Calculated properties

[HSE06 hybrid DFT] HfZr2TiO8 (Imm2), (100) surface, 10.1 Å film (remark: doubtful: a label or description may not fit the structure that was computed): theoretical band gap = 3.3 eV
[HSE06 hybrid DFT] tetragonal Sr₂CaCu₂ (No. 127): density of states within about 0.4 eV of the Fermi level = 0.533 states/eV per atom
[HSE06 hybrid DFT] Mg2ScSbO6 (R3), neutral O vacancy (site 2 of 2), 40-atom cell: theoretical widest gap near the Fermi level = 3.239 eV, theoretical gap between filled and empty levels = 3.239 eV
[r2SCAN+SOC] Cd2Zn4SSe5 (Cm), Hg substituting for Zn (site 4 of 4), 1 in 12: substitution energy = 1.2 eV
[r2SCAN meta-GGA] tetragonal Ti₂Mo₂N₃ (No. 139), neutral N monovacancy (next to 2 Mo and 4 Ti), 35-site supercell: mean outward shift of the defect site's first shell of neighbours = -0.034 Å, largest shift of a host atom = 0.147 Å
[r2SCAN meta-GGA] rhombohedral Y₂Pt₆P(10-11) slab (No. 166), 14.0 Å thick film: density of states within about 0.2 eV of the Fermi level = 0.358 states/eV per atom
[DFT (PBEsol)] TlPbBr3 (Cmcm): lowest optical phonon at the zone centre (negative if imaginary) = 13.76 cm⁻¹
[DFT (PBEsol)] monoclinic CuSnBiSe₃(010) slab (No. 11), 8.1 Å thick film: surface energy = 0.3 J/m2
[r2SCAN+SOC] hexagonal TiB₂, Pt at the Ti position, 1-in-8 replacement: substitution energy = 5.6 eV
[DFT (PBEsol)] tetragonal LiAgCl₂ (No. 115), neutral Cl monovacancy, 32-atom host supercell, chemical potentials taken from the elemental phases: formation energy = 3.3 eV
[DFT (PBEsol)] monoclinic Sr₃Mg₂Al₄(010) slab (No. 12), 4.8 Å thick film: mean distance to the nearest neighbour = 2.923 Å, distance between the film's outermost nuclei = 3.553 Å, shortest distance between two atoms = 2.658 Å
[DFT (PBEsol)] trigonal IrCu₂(0001) slab (No. 164), 6.3 Å thick film: surface energy = 2.0 J/m2
[r2SCAN+rVV10+SOC] monoclinic La₆Co₂N(110) slab (No. 12), 14.9 Å thick film: work function = 2.6 eV
[DFT (PBEsol)] tetragonal Mo₂CrPdN (No. 123): magnetic moment = 0.1 μB/atom
[r2SCAN meta-GGA] trigonal U₄ReOsAl₆ (No. 164): density of states within about 0.4 eV of the Fermi level = 0.910 states/eV per atom, spin polarisation near the Fermi level = 51.12 %, largest spin moment on one atom = 2.387 μB
[r2SCAN+D3(BJ)] tetragonal ThNAt (No. 129), 2D form, thickness 1 layer: mean distance to the nearest neighbour = 2.771 Å, height between the outermost atoms = 6.483 Å, lattice constant a = 4.132 Å
[DFT (PBEsol)] monoclinic GaAlS₂Se (No. 8): bulk modulus = 32 GPa
[DFT-LDA] BaZrIr (P4/nmm), (100) surface, 7.0 Å film (remark: doubtful: it includes the strain energy of another functional's geometry): surface energy = 1.2 J/m2
[DFT (PBEsol)] tetragonal HfCoSi(100) slab (No. 139), 5.5 Å thick film: density of states within about 0.2 eV of the Fermi level = 0.829 states/eV per atom
[SevenNet-l3i5+D3(BJ) (machine-learned potential)] Ba2SrB2O6 (C2/m): bulk modulus = 78 GPa
[DFT (PBEsol)] tetragonal Fe₁₃Sn₂Ge (No. 123): volume = 12 Å³/atom
[r2SCAN+SOC] orthorhombic Ti₂NbRuAl₄ (No. 47), W at the Nb position, 1-in-4 replacement (remark: doubtful: it includes the strain energy of another functional's geometry): substitution energy = 0.8 eV
[HSE06 hybrid DFT] monoclinic SrCuBiS₃(010) slab (No. 11), 5.9 Å thick film: ionization potential = 4.9 eV
[r2SCAN meta-GGA] monoclinic GaAlBN₃ (No. 4), Ge at the B position, 1-in-6 replacement: lattice constant a = 5.164 Å, lattice constant b = 4.849 Å, lattice constant c = 5.177 Å, mean distance from the doped site to its 4 nearest neighbours = 1.885 Å, change in volume per atom = 4.137 %